Calculated properties

GaAs, As_Ga–H_i center, charge 0, spin 1/2, about C3v symmetry, nucleus: As with 1 H at 1.56 Å and 3 As at 2.52 Å, part of the defect, 2.52 Å from the atom with the most spin | DD-PBE0 on HSE06 geometries (remark: this charge is never the stable one; the isotropic part lacks core polarization) | ⁷⁵As isotropic hfcc: 2411 MHz | axial hyperfine interaction parameter b for ⁷⁵As (where A∥ = a + 2b): 22.2 MHz